r2SCAN on r2SCAN+rVV10 geometries predicts that one H2 molecule in vitreous GeS$_2$ (diffusion bottleneck of a single cell, in an Ge9S9 ring, centered 2.64 Å from the closest atom of the guest-free glass, closest contact d(H–S) = 2.81 Å) (remark: not checked against measurements; a learned potential made the glass; one of the path's saddles is unconfirmed, so the barrier may be too low) has a barrier to permeation (highest point of the easiest path through the glass, relative to the free gas) of 0.21 eV and a barrier to diffusion (highest point of the easiest path through the glass, relative to the lowest site) of 0.23 eV.

ωB97M-V/SMD//B3LYP-D4 gives the aqueous cleavage of the In-Sb bond of InCl2(H2O)-SbH2 (a cluster model of InSb) by acid hydrolysis with H3O⁺ (3 further explicit waters, etchant at 1 mol/L, hydrolysis) (remark: this method missed its lab check; no saddle was found, so a constrained structure stands in for it; includes the metal's uptake of water; the metal may hold too few waters) an electronic energy of the second transition state relative to the separated reactants (In-Sb breaks) of -11.0 kJ/mol.

HISS predicts that interstitial Fe in alpha-quartz SiO2 [P3221] (net spin 4 μB at charge +2 and 3 μB at charge +1) (remark: this method missed its lab check) has a transition level above valence band (+2/+1) of 4.38 eV and a transition level below conduction band (+2/+1) of 4.59 eV.

DFT-r2SCAN predicts that Al (fcc) sigma-3 (112)[1$\bar{1}$0] symmetric tilt grain boundary containing Mg (solute on the Al site 2.1 Å away from the interface plane, boundary area of 0.78 nm² per solute atom) (remark: this method missed its lab check) has a segregation energy from a substitutional site in bulk Al (negative if bound) of -0.05 eV.